Sc<sub>3</sub>Co<sub>2</sub>In (P4/mmm) | r²SCAN | plasma frequency: 3.86 eV | rms Fermi velocity: 5.55 ×10⁵ m/s | resistivity times mean free path: 19.7 ×10⁻¹⁶ Ω m² | lowest plasma frequency: 2.86 eV | highest plasma frequency: 4.27 eV | resistivity times mean free path along best axis: 15.6 ×10⁻¹⁶ Ω m²
ordered YCuSn<sub>0.5</sub>Ge<sub>0.5</sub> (P3m1) | r²SCAN (remark: metallic, and in good metals electrons carry most of the heat) | bulk over shear modulus: 1.57 | longitudinal sound speed: 4.93 km/s | transverse sound speed: 2.89 km/s | mean sound speed: 3.21 km/s | Debye temperature: 351 K | minimum lattice thermal conductivity: 0.81 W/(m K)
Mg<sub>2</sub>NiRuAs<sub>2</sub> (Ibam) | r²SCAN | interband ε2 (0.5 eV): 38 | interband ε2 (0.75 eV): 24 | interband ε2 (1 eV): 21 | interband ε2 (1.25 eV): 21 | interband ε2 (1.5 eV): 11 | interband ε2 (2 eV): 9.0
Ni<sub>2</sub>RuRh (I-4m2) | r²SCAN | reflectance (450 nm): 75 % | reflectance (550 nm): 78 % | reflectance (633 nm): 79 % | reflectance (650 nm): 78 %
Ag<sub>3</sub>CuF<sub>8</sub> (C222) | r2SCAN+U | nearest neighbours (Cu–F): 1.92 Å | nearest neighbours (Ag–F): 2.09 Å
Y<sub>3</sub>RhIr<sub>2</sub>Sn<sub>3</sub> (P-62m) | r²SCAN | electrons per atom (filled shells, Y 4d): 2.1 | band centre from the Fermi level (filled shells, Y 4d): -2.52 eV | electrons per atom (filled shells, Rh 4d): 8.5 | band centre from the Fermi level (filled shells, Rh 4d): -2.50 eV | electrons per atom (filled shells, Ir 5d): 8.2 | band centre from the Fermi level (filled shells, Ir 5d): -2.32 eV
C<sub>10</sub>H<sub>14</sub>N<sub>2</sub>O<sub>3</sub> (P-1) | r2SCAN+rVV10 shifted to the HSE06 gap | refractive index at 589 nm (at 51° from b): 1.54 | refractive index at 589 nm (at 31° from c): 1.85 | refractive index at 589 nm (at 40° from b): 2.51
Au<sub>2</sub>SnTe<sub>3</sub> (P-3m1) | r2SCAN+rVV10 | interband ε2 (3 eV): 11 | interband ε2 (5 eV): 3.4